| compound | symmetry | method | result |
|---|---|---|---|
| monoclinic CaEu₂Cu₂O₆ | C2/c | r2SCAN+U | CIE 1976 lightness 44; CIE 1976 a* coordinate 1; CIELAB b* -6; CIELAB chroma C* 6 |
| Ni2Pt2Cu | Immm | r2SCAN meta-GGA | C11 332 GPa; C12 189 GPa; C13 148 GPa; C22 251 GPa; C23 196 GPa; C33 346 GPa |
| tetragonal BaAg₂Te₂ | I4/mmm | r2SCAN+rVV10 shifted to the HSE06 gap | calculated absorption onset energy minus bandgap 0.07 eV; direct absorption edge (α = 10 μm⁻¹) 2.24 eV; direct optical absorption coefficient α at λ = 589 nm 6.3 per μm; ideal PCE at 0.5 μm absorber thickness (direct transitions only) 29.6 % |
| Ti(SO4)2·2H2O | P21/c | r2SCAN+rVV10 | O 2p orbital occupancy per atom 4.9; occupied O 2p band center relative to the valence band maximum -3.08 eV |